| Compound | Symmetry | System | Theory | Remark | Result |
|---|---|---|---|---|---|
| WMo2STe3Se2 | Cm | (001) plane strained biaxially by -3% | RS-DDH | - | calculated energy gap 1.30 eV |
| LuZrPd2Sb2 | P-3m1 | lattice fixed to that of LaZrPd2Sb2 | MACE-MPA-0 (machine-learned potential) | - | lowest ω_opt(Γ) (< 0 if imaginary) 31.73 cm-1 |
| SrCu2Zn | R-3m | - | r2SCAN meta-GGA | without LO-TO splitting | maximum zone-center phonon frequency (no LO-TO splitting) 219 cm-1 |
| ZrPd2 | Fddd | - | BEEF-vdW | - | DOS within ~0.2 eV of EF 0.424 states/eV per atom |
| Mg2PbSnSe4 | P2/m | - | r2SCAN meta-GGA | without LO-TO splitting | maximum zone-center phonon frequency (no LO-TO splitting) 226 cm-1 |
| MnCu2Sb | Fm-3m | - | LDA (VWN) | - | net spin moment 0.95 μB per atom |
| Hg5S2Te3 | Imm2 | - | N12 | - | formation energy -0.10 eV atom⁻¹ |
| MgPdO3 | P6322 | - | SevenNet-l3i5 (machine-learned potential) | - | Voigt–Reuss–Hill shear modulus 45.01 GPa; isotropic Young's modulus in the Voigt–Reuss–Hill (VRH) scheme 117.6 GPa; elastic modulus C11 149.4 GPa; elastic modulus C12 70.13 GPa; elastic modulus C13 45.60 GPa; elastic modulus C33 320.7 GPa |